{"formula": "interstitial F at the asymmetric 52.2° grain boundary (3 -4 0)/(2 -11 10) (Σ75) in fcc Cu", "case": "site ranked 1 of 62 from the most stable by a learned potential, 1.04 solute atoms per nm²", "xc": "PBEsol + Landauer transport", "remark": "the same calculation in r2SCAN missed its lab check on pure metals' clean boundaries", "solute-induced increase in specific grain boundary resistance [fΩ m²]": 0.066, "RA product [fΩ m²]": 0.261, "mean reflection coefficient for electrons [%]": 23.4, "area-normalised Landauer conductance, G/A [×10¹⁵ S/m²]": 0.8957}